| crystal | symmetry | system | theory | remark | result |
|---|---|---|---|---|---|
| tetragonal CsMg₂Cd₂As₃ | P4mm | - | r²SCAN | without LO-TO splitting | maximum zone-center phonon frequency (no LO-TO splitting) 301 cm-1 |
| triclinic Cd₃HgZn₂Se₆ | P1 | - | GGA-PBEsol | - | bulk modulus B0 56 GPa |
| A15 triniobium tin | - | +0.8% uniaxial strain parallel to [001] | GGA-PBEsol | - | density of states within about 0.2 eV of the Fermi energy 1.372 states/eV per atom; E(ε) − E(0) -0.955 meV/atom; tension-positive uniaxial stress 0.220 GPa |
| Hf2NbAu | P4/mmm | - | GGA-PBEsol | - | lowest optical-branch frequency at the BZ center (negative for an imaginary mode) 94.67 cm-1 |
| Zr5GeTa2C2 | I4/mmm | - | r²SCAN | - | density of states within about 0.4 eV of the Fermi energy 0.739 states/eV per atom; highest Gamma-point phonon wavenumber of the calculated cell 583.0 cm-1 |
| rhombohedral MoCl₃ (molybdenum trichloride) | R3̄c | - | HSE06 | not the ground state; doubtful: two programs disagree under PBEsol | net spin moment 0.75 Bohr magnetons per atom |
| tetragonal Nb₃B₂ | P4/mbm | - | HISS | - | mean atomic volume 12.5 Å3/atom |
| tetragonal SrSc₂S₄ | I422 | - | AM05 | - | calculated energy band gap 1.70 eV |